- monoclinic NiRu<sub>2</sub>Ir<sub>3</sub> (space group #11): DFT (r2SCAN) CIELAB lightness 90, CIELAB a* 0.00, CIE 1976 b* coordinate 2, C* (CIELAB color) 2
- GaAl3 (space group Pmmm): DFT (r2SCAN) D(E<sub>F</sub>) 0.38 per eV per atom
- CaLaPd4Si4 (space group P4/mmm): DFT (r2SCAN) modulus of rigidity 52.5 GPa, elastic modulus (E) 138 GPa, Poisson coefficient 0.31, crystallographic density D<sub>x</sub> 6.66 g/cm³, bulk modulus 121 GPa, universal elastic anisotropy (A<sub>U</sub>) 0.20
- rhombohedral TiTa<sub>4</sub> (space group #166): DFT (r2SCAN) elastic stiffness C11 257 GPa, elastic stiffness C12 144 GPa, elastic stiffness C13 143 GPa, elastic stiffness C33 243 GPa, elastic stiffness C44 46.3 GPa, elastic stiffness C14 -11.2 GPa